DFT results

Crystal & Case & Method & Remark & +5/+4 transition level above the VBM of bixbyite In₂O₃ [eV] \\
\hline
O-site C complexed with added H near the boundary between amorphous Al₂O₃ and the (001) face of bixbyite In₂O₃ & 6.2 Å into the bixbyite In2O3 from interface 1 & HISS & one site in one model; one charge is only metastable; the passivant doesn't stay bonded at the defect; includes a wider rearrangement of the stack; an unsure charge correction; its depth differs with its charge; the same calculation in HSE06 missed its lab check & 3.60 \\